When interstitial Si (Si_i) in zinc-blende AlAs [F-43m] (net charge +2 e) is calculated with r2SCAN, the Si–Al interatomic distance (4 closest Al neighbours) is 2.64 Å, the Si–Al bond-stretching stiffness for each of the 4 Al atoms closest to Si is 3.7 eV/Å², the Si–As interatomic distance (6 closest As neighbours) is 2.84 Å and the Si–As bond-stretching stiffness for each of the 6 As atoms closest to Si is 0.6 eV/Å².
We ran DD-PBE0 on HSE06 geometries on an Y vacancy defect (VY) in cubic Y2O3 [Ia-3] (charge +1, spin 1, on the Y site with 6 O at a mean 2.28 Å, about C1 symmetry, nucleus: Y with 6 O at 2.21 to 2.33 Å, 2.28 Å from the atom with the most spin) (remark: the state is in doubt; the isotropic part lacks core polarization) and found that its ⁸⁹Y isotropic hyperfine coupling constant is 3.32 MHz and its axial component b of the ⁸⁹Y hyperfine tensor (where A∥ = a + 2b) is 0.14 MHz.
When the C–H complex (C_Si–H_i) in 4H-SiC (hexagonal Si site, spin moment 0 μB in charge state +1 and 1 μB in charge state 0, metastable in charge state +1) is calculated with DD-r2SCAN (remark: such values missed their lab check), the Franck–Condon shift d_FC in charge state +1, from the geometry of charge state 0 is 0.35 eV, the Huang-Rhys parameter for charge state +1, from the relaxed geometry of charge state 0 is 4.1, the ħΩ (charge +1, +1/0 configuration coordinate) is 80 meV, the Franck–Condon shift d_FC in charge state 0, from the geometry of charge state +1 is 0.34 eV, the Huang-Rhys parameter for charge state 0, from the relaxed geometry of charge state +1 is 4.0 and the ħΩ (charge 0, +1/0 configuration coordinate) is 78 meV.
When the C–Hf complex (CSi–HfSi) in α-quartz SiO2 [P3221] (charge 0, C1 symmetry, local vibrational mode: the 5th highest of 5, mostly of atoms other than the defect's C, in a phonon gap) is calculated with r2SCAN (remark: its lab check passed, but had no case like this; the structure may be metastable in r2SCAN; may lie within the host's longitudinal optical band), the ω_harm is 893 cm⁻¹ and the ω_harm (¹²C → ¹³C at the defect's C) is 892 cm⁻¹.
When the reaction Al(N(CH3)2)3* + CuCl* → Al(N(CH3)2)3Cl* + Cu* on Al-terminated θ-CuAl2(001) is calculated with r2SCAN+rVV10//rev-vdW-DF2 (remark: this method puts whole depositions too far uphill; the surface itself rearranges), the reaction energy for separately adsorbed reactants and products is -0.47 eV.
We ran HSE06 on a S dopant on an O site (SO) in monoclinic HfO2 (charge-state-specific ground-state geometry) (remark: not checked against measurements) and found that its charge-state +2 relaxation volume, Fermi level pinned to the valence band edge is 7.0 Å³, its relaxation volume for q = +2, E_F at the CBM is 7.1 Å³, its rate of change of the formation energy with equibiaxial tensile strain in (001), charge +2, Fermi level at the top of the valence band is -188 meV/% and its strain derivative of the defect formation energy under uniaxial tension along [100], charge state +2, Fermi level at the VBM is -4 meV/%.
We ran ωB97M-V/SMD//B3LYP-D4 on the third transition state in the aqueous cleavage of the Ge-O bond of GeCl(OH)2-OGeH3 (a cluster model of GeO2) by F⁻ (3 further explicit waters, etchant at 1 mol/L, associative path; at this point: 2 H transfers) and found that its Ge–O(leaving group) Wiberg bond index is 0.56, its intrinsic atomic orbital (IAO) charge on the Ge center is 1.60 e and its leaving-oxygen IAO charge is -0.92 e.
When a C atom (in C5H5; bonded to H and 2 C) of the adsorbed product of the step RuCp2 → Ru(C5H5)* + C5H5* on adsorbate-free Cu (111) facet (adsorbed at a surface density of 1.14 × 10¹⁴ per cm²) is calculated with r2SCAN ΔSCF on r2SCAN+rVV10 geometries (remark: not checked against measurements; the product may have lower forms), the binding-energy shift ΔE_B of the C 1s level from that of C bound to H, 2 C and Ru in gaseous Cp2Ru after addition of the adsorbate-free surface's work function φ is -0.99 eV, the initial-state part of the C 1s shift (relative to C bonded to H, 2 C and Ru in gaseous RuCp2, after adding the adsorbate-free surface's work function) is 1.53 eV and the final-state (screening) part of the C 1s shift (relative to C bonded to H, 2 C and Ru in gaseous RuCp2, after adding the adsorbate-free surface's work function) is -2.52 eV.
When the homogeneous gas-phase reaction in which Si(CH3)3(N(CH3)2) exchanges a ligand with SiH2Cl2 to yield SiCl(CH3)2(N(CH3)2) and SiH2ClCH3 is calculated with transition-state theory with Eckart tunneling on PW6B95-D3(BJ)//ωB97X-D3(BJ) (remark: not checked against measurements), the log10 of the high-pressure-limit rate constant (cm³ molecule⁻¹ s⁻¹) at 100 °C is -40.0, the log10 of the high-pressure-limit rate constant (cm³ molecule⁻¹ s⁻¹) at 200 °C is -34.9, the log10 of the high-pressure-limit rate constant (cm³ molecule⁻¹ s⁻¹) at 300 °C is -31.5 and the log10 of the high-pressure-limit rate constant (cm³ molecule⁻¹ s⁻¹) at 400 °C is -29.1.
When a parallel bilayer of PtSe2 on GaSe sliding from AbbA BcA to AbbA CaB stacking (sites lettered from the bottom, anions in capitals, strained to a common lattice) is calculated with r2SCAN+rVV10 (remark: not checked against measurements), the unit-cell parameter is 3.719 Å, the GaSe layer biaxial strain is -0.85 %, the PtSe2 layer biaxial strain is 0.86 %, the electrostatic potential step change (top − bottom, in vacuum) is 104.2 mV, the reversible 2D polarisation P_⊥ (half the absolute change in perpendicular dipole moment per unit area) is 0.461 pC/m and the interlayer binding energy (in AbbA CaB stacking) is 16.79 meV/Å².
When the aqueous cleavage of the Si-Cl bond of SiCl3-Cl by HF (3 further explicit waters, etchant at 1 mol/L, associative path) is calculated with ωB97M-V/SMD//B3LYP-D4 (remark: this method missed its lab check; the change with temperature is unreliable), the effective activation Gibbs energy at 80 °C (maximum rise above the lowest preceding minimum, reactants included) is 68.0 kJ/mol and the log10 of the per-bond transition state theory rate in s⁻¹ at 80 °C in 1 M etchant is 2.8.
We ran harmonic transition-state theory on RPBE//rev-vdW-DF2 on the elementary step RhCl(CO)2* → Rh(CO)2* + Cl* at the Al/Rh-terminated (110) surface of RhAl (remark: it probably has a faster way to split; no saddle was found on the path) and found that its log10(k_f/s⁻¹) at 200 °C is 12.5, its log10(k_f/s⁻¹) at 300 °C is 12.8, its log10(k_f/s⁻¹) at 400 °C is 13.0, its log10 of the reverse rate constant in s⁻¹ at 300 °C, per site at unit coverages is 5.9 and its common logarithm of the reaction probability per molecule striking the surface from the gas at 300 °C is 0.0.
We ran PBEsol on polar orthorhombic (Pca21) ZrO2 with Sc on 3.12% of the cation sites and F on 1.56% of the anion sites (stress-free boundary conditions, one quasirandom Zr31ScO63F simulation cell, whole-cell polarization switching that swaps polar and spacer layers) (remark: not checked against measurements) and found that its total energy change on polarization reversal with the dopant configuration frozen is 16.6 meV per formula unit and its half the switched polarization along c is 53.3 μC cm⁻².
We ran CCSD(T)//ωB97X-D3(BJ) on the reaction W(O)H(g) → WO(g) + H(g) (remark: not checked against measurements; some of this molecule's thresholds have a large triples correction; a ground state's spin is unsure) and found that its bond strength (BDE, 0 K) is 2.58 eV.
We ran rev-vdW-DF2 on r2SCAN+rVV10 geometries on one Mo atom on free-standing pristine monolayer 1T-TiS2 (remark: not checked against measurements) and found that its trans-sheet penetration energy barrier measured from the as-landed position is 1.10 eV and its through-plane migration barrier across the sheet from the deepest site is 1.67 eV.
We ran rev-vdW-DF2 on an antiparallel SnS2 homobilayer switching from AbC AcB to AbC BaC stacking by interlayer sliding (-4% in-plane biaxial strain, sites labeled bottom to top, uppercase for anions and lowercase for cations) (remark: not checked against measurements; sensitive to the choice of valence shells) and found that its interlayer binding energy per unit area is 17.53 meV/Å^2, its sliding energy barrier is 14.63 meV per unit cell, its sliding barrier per area ΔE/A is 1.356 meV/Å^2 and its max. interlayer shear stress is 337 MPa.